{"formula": "orthorhombic Ta2WMoC4 (tantalum tungsten molybdenum carbide)", "sg": "No. 25", "xc": "TM", "calculated band gap [eV]": 0.00}
{"formula": "rhombohedral KLiF2 (potassium lithium fluoride)", "sg": "No. 166", "xc": "DFT-PBEsol", "volume [Å³/atom]": 20.2}
{"formula": "Ti2MoC2Si", "sg": "P-6m2", "xc": "DFT-PBEsol", "bulk modulus [GPa]": 221}
{"formula": "orthorhombic intermetallic CuIr3", "sg": "No. 65", "case": "-2.4% strain applied along the [100] axis", "xc": "DFT-PBEsol", "volume [Å³/atom]": 13.5}